a mean-field microkinetic model on optB88-vdW//rev-vdW-DF2 (worse than guessing on published processes) run on thermal ALD of TiSi2 on Si/Ti-terminated C54-TiSi2(131) (axes a < b < c) from Ti(N(CH3)2)2Cl2, then SiH3CH3, doses: 10 Pa for 2 s then 100 Pa for 10 s, with 5 s purges (remark: this model missed its lab check; growth from the precursor alone may be false; the model has no sink for the precursor's carbon, so any that stays limits growth; saturation is unsure, as dense layers rebuild the surface; no growth of TiSi2, with solid C favoured; that may be false, as this functional puts deposition too far uphill; not yet steady) finished: net Si gain per ALD cycle at a substrate temperature of 300 °C = 0.014 atoms/nm², net Ti gain per ALD cycle at a substrate temperature of 300 °C = 0.0068 atoms/nm²